Compound & Space group & System & Method & Remark & Electron affinity χ [eV] \\
\hline
Ba2TiSe4 & I4/mmm & (100) surface, 12.3 Å film & HSE06 & doubtful: the cell's symmetry or starting geometry may have kept it from a lower structure & 4.17 \\
trigonal As₂Ge₂KNa & #156 & (11-20) surface plane, thickness t = 5.7 Å & HSE03 & - & 2.39 \\
Na2LiCoH6 & Fm-3m & (110) surface, 9.9 Å film & SOGGA & - & 2.70 \\
tetragonal CdN₂Si & #122 & (110) surface plane, thickness t = 13.5 Å & r²SCAN & - & 3.89 \\
monoclinic Cd₂Se₂Te₃Zn₃ & #8 & (010) surface plane, thickness t = 8.6 Å & PBEsol+D3 & - & 3.63 \\
tetragonal ordered In₀.₈Ga₀.₂As & #82 & (100) surface plane, thickness t = 19.0 Å & HSE06 & - & 3.66 \\
cubic GeHfNi & #216 & (110) surface plane, thickness t = 8.2 Å & r2SCAN+rVV10 & - & 4.06 \\
trigonal Al₂AsIn₂P₃ & #156 & (11-20) surface plane, thickness t = 4.0 Å & r²SCAN & - & 3.58 \\
orthorhombic BaS₃Sn & #62 & (010) surface plane, thickness t = 5.9 Å & LDA & - & 3.68 \\
Bi2Se2Te & R3m & sheet, 1 layer & rVV10 & doubtful & 4.73 \\
orthorhombic Ba₂CaF₆ & #71 & (010) surface plane, thickness t = 8.9 Å & optB88-vdW & - & 4.17 \\
GeSi2 & I41/amd & (110) surface, 8.3 Å film, hydrogen-capped & WC & - & 3.60 \\